Calculations on BaSr2Ag6 in P6/mmm with r²SCAN yield an imaginary dielectric function ε2 (interband only) at 0.5 eV of 39, an imaginary dielectric function ε2 (interband only) at 0.75 eV of 24, an imaginary dielectric function ε2 (interband only) at 1 eV of 12, an imaginary dielectric function ε2 (interband only) at 1.25 eV of 14, an imaginary dielectric function ε2 (interband only) at 1.5 eV of 21 and an imaginary dielectric function ε2 (interband only) at 2 eV of 12.